r2SCAN meta-GGA gives Na4Mg(SCN)6 (P-31c) an average partial charge on sodium by Bader partitioning of 0.89 e, an average partial charge on magnesium by Bader partitioning of 1.78 e, an average partial charge on carbon by Bader partitioning of 0.54 e, an average partial charge on nitrogen by Bader partitioning of -1.50 e and an average partial charge on sulfur by Bader partitioning of 0.07 e.